crystal & space group & system & theory & result \\
\hline
BaSrHgAs2 & P3m1 & +3% strain applied along the [1-100] axis & PET-MAD-S 1.6 (machine-learned potential) & strain energy per atom 3.853 meV/atom; σ_uniaxial (tensile > 0) 1.322 GPa \\
TbHf3FeZn11 & P4mm & - & PBE & formation energy from the elements -0.1 eV atom⁻¹ \\